Computed values

## CoIrNi2Si4 [Pm, #6]
GFN1-xTB (tight binding) results
remark: doubtful: it relaxed to a cell whose proportions differ from the given one's by over 8%
shear modulus (VRH average): 51.43 GPa
modulus of elasticity (Hill average): 135.6 GPa
Poisson's ratio (Voigt–Reuss–Hill average): 0.318
speed of sound (longitudinal, polycrystalline): 5.159 km s⁻¹
transverse sound velocity vt of the polycrystalline aggregate: 2.663 km s⁻¹
Debye temperature (elastic): 370.4 K

## GeO8SiSn2 [C2, #5], +0.75% biaxial strain in the (100) plane
PBEsol results
atomic volume: 16.0 Å³ per atom

## NbReS2Se2 [P-6m2, #187], -1% uniaxial strain along [1-100]
r2SCAN+D3(BJ) results
atomic volume: 19.8 Å³ per atom

## Cr2Ge3Lu3 [Cmcm, #63]
PBE results
net magnetic moment μ: 0.00 Bohr magnetons per atom

## Al2IrPt [P4/mmm, #123]
MACE-MPA-0 (machine-learned potential) results
shear modulus (VRH average): 84.53 GPa
modulus of elasticity (Hill average): 227.1 GPa
elastic modulus C11: 388.2 GPa
elastic modulus C12: 129.3 GPa
elastic modulus C13: 202.7 GPa
elastic modulus C33: 330.9 GPa

## Ba2BiO6Ta [R-3, #148], +1% biaxial strain in the (0001) plane
PBE results
strain component in the direction normal to (0001): -0.901 %

## Mo3Se3Te5W [P3m1, #156], +2.25% shear strain between [1-100] and [0001]
LDA results
calculated min. direct gap: 0.441 eV

## CNTaW [P3m1, #156]
PBEsol results
atomic volume: 10.5 Å³ per atom

## ordered Ge0.5Si0.5O2 [Cmmm, #65], -1.5% biaxial strain in the (001) plane
PBEsol results
remark: without LO-TO splitting
highest phonon wavenumber at q = 0 (without LO–TO splitting): 903 cm^-1

## In3ScO6 [R3], on the lattice of In3AlO6
RPBE results
average electron effective mass: 0.29 m_e

## Co5Ir5Ru2 [P3m1, #156], -2.25% biaxial strain in the (0001) plane
PET-OMat-S (machine-learned potential) results
atomic volume: 12.7 Å³ per atom

## Al8CuMo2Ni [P4/mmm, #123]
r2SCAN results
atomic volume: 17.3 Å³ per atom